{"formula": "a-HfO₂ with an OH site density of 6.7 sites/nm²", "case": "reaction HfCl4 → HfCl3* + Cl* at a full inhibitor layer of methanethiol (bound by MeSH + OH* → CH3S* + H2O; 3.3 per nm²), 10 Pa gas pressure, 1.19 nm² cell", "xc": "transition-state theory on r²SCAN+rVV10", "remark": "not checked against measurements; from a constrained structure, not a true saddle; one patch of a glass that a learned potential made; the constraint may raise the top; with estimated vibrations", "log10 of the prefactor of the reaction from the adsorbed state in s⁻¹ (250 °C)": 12.2, "log10 of the rate constant of the reaction from the adsorbed state in s⁻¹ (250 °C)": 4.1}
{"formula": "bare (111) face of platinum", "case": "H2O adsorbed on a full inhibitor layer of butanal (bound by butanal → C4H7O* + ½ H2; 5.4 per nm²), lateral cell area: 1.67 nm²", "xc": "r²SCAN+rVV10", "change in the cell's dipole moment on adsorption (positive if its positive end points outward) [e Å]": -0.09, "change in work function on adsorption [eV]": 0.11, "zero-point correction to the adsorption energy [eV]": 0.10, "harmonic entropy of adsorption (250 °C, 1 bar) [J/(mol K)]": -143}
{"formula": "bare (111) face of copper", "case": "reaction [C6H6N]* + Ru(EtCp)(NC4H4) → EtCp* + [C6H6N]Ru(NC4H4) (Ru(EtCp)(NC4H4) = (ethylcyclopentadienyl)(pyrrolyl)ruthenium) at a full inhibitor layer of aniline (bound by aniline → C6H6N* + ½ H2; 5.4 per nm²), 10 Pa gas pressure, 1.48 nm² cell", "xc": "transition-state theory on r²SCAN+rVV10", "remark": "not checked against measurements; a higher saddle may lie on the way; a surface atom is drawn up, over an unknown barrier; no saddle was found; the products lie above the transition state; with estimated vibrations", "log10 of the reaction probability per collision (250 °C)": -46.8}
{"formula": "amorphous Si₃N₄ with 4.3×10¹⁴ cm⁻² NH₂ and 4.3×10¹⁴ cm⁻² NH", "case": "reaction N-H* + HfCl4 → N-HfCl3* + HCl at a full inhibitor layer of (3-aminopropyl)triethoxysilane (bound by APTES → SiC9H22NO3* + H*; 1.7 per nm²), 10 Pa gas pressure, 1.16 nm² cell", "xc": "transition-state theory on rev-vdW-DF2//r²SCAN+rVV10", "remark": "not checked against measurements; its edge-sharing tetrahedra may be unusually reactive; one patch of a glass that a learned potential made; other bonds change too; the reference layer relaxed to a lower form; the slab has a lower form; with estimated vibrations", "log10 of the net rate per site in s⁻¹, ignoring competing reactions (150 °C)": -4.3, "log10 of the net rate per site in s⁻¹, ignoring competing reactions (250 °C)": -0.7, "log10 of the net rate per site in s⁻¹, ignoring competing reactions (350 °C)": 1.4}